{"compound": "Ga₂AsSb structure under an imposed strain of −2%", "method": "golden rule with model ε(q) on k·p from HSE with spin-orbit coupling, exact exchange interpolated by composition", "log₁₀ Cn (direct Auger) [cm⁶/s]": -32.38, "base-10 logarithm of the direct hole Auger coefficient [cm⁶/s]": -29.07}
{"compound": "InAs structure under an imposed strain of −1.2%", "method": "VASP (HSE06, coarse mesh)", "log₁₀ Cn (direct Auger) [cm⁶/s]": -27.41, "base-10 logarithm of the direct hole Auger coefficient [cm⁶/s]": -27.46, "energy of the lowest X or L valley above the Γ valley [eV]": 1.12}